crystal, space group, system, functional, remark, result, experiment
BaAuSn, Pmmm, -, PET-OMat-S (machine-learned potential), -, bulk modulus 40 GPa, -
SnS2 (tin(IV) sulfide), No. 227, -, DFT-HSE06, -, calculated smallest direct gap 2.295 eV; hole mass (harmonic mean over directions) 0.833 m_e, "SnS2 (CdI2 type, P-3m1): smallest direct gap = 2.88 eV (single crystal, forbidden direct transitions, optical absorption)"
Y2MnPt4As3, No. 115, with the lattice vectors of Y2MnNi4As3, DFT-HSE06, -, calculated band gap 0.0 eV, -
CoCu6Al7, P2/m, +0.75% biaxial strain in the (001) plane, DFT-r2SCAN, -, "energy relative to the unstrained cell 0.621 meV/atom; mean in-plane stress, positive in tension 1.026 GPa", -
Hf3Nb3Ge2Si, No. 189, -, DFT (LDA), -, volume 17 Å³/atom, -
PbZn2O3, Immm, -, DFT-PBEsol, doubtful, hole mass (harmonic mean over directions) 0.897 m_e, -
C22H14N2, No. 14, -, PBEsol+D3, -, calculated smallest direct gap 1.889 eV, -
Hf5Ir, No. 12, with the lattice vectors of Ta5Ir, DFT-r2SCAN, -, density of states within about 0.2 eV of the Fermi level 1.079 states/eV per atom; shear modulus (Hill average) 62.52 GPa; Young's modulus (Hill average) 171.5 GPa; Poisson's ratio (Hill average) 0.372; longitudinal speed of sound in a polycrystal 4.192 km/s; transverse speed of sound in a polycrystal 1.893 km/s, -
CH4N2Te, No. 62, -, rVV10, -, hole mass (harmonic mean over directions) 1.642 m_e, -
Mg2Cd4Se2S3Te, No. 8, -, GW (G₀W₀@r2SCAN), -, calculated band gap 2.2 eV, -
BaPdO3, No. 194, -, DFT-HSE06, -, lattice constant a 5.705 Å; lattice constant c 5.244 Å; density 6.555 g/cm³; mean distance to the nearest neighbour 2.166 Å, -
ordered In0.5Al0.5Cl3, No. 5, under uniaxial strain of +1.5% in the [100] direction, rev-vdW-DF2, -, volume 25 Å³/atom, -
cyclododecasulfur (sulphur), -, at 3 GPa, HSE06+D3(BJ), -, calculated band gap 2.7 eV, "S (orthorhombic, Fddd) at ambient pressure: band gap = 2.6 eV"
Pb4SnS3Se2, No. 139, at 1 GPa, PET-OMAD-S (machine-learned potential), -, volume 26 Å³/atom, -
C16H12N8S2, P-1, -, SOGGA, -, calculated band gap 1.9 eV, -
YBiO4, No. 141, -, DFT-PBEsol, -, electron effective mass 0.22 m_e, -